orthorhombic ZrAl2Si in Cmcm, no. 63 / r2SCAN / EFG Vzz (Zr) -4.66 ×10²¹ V/m² / EFG asymmetry (Zr) 0.81 / Zr quadrupolar coupling constant CQ (absolute value) 19.8 MHz / highest-frequency Zr NQR line 5.41 MHz / EFG Vzz (Al) 0.23 ×10²¹ V/m² / EFG asymmetry (Al) 0.72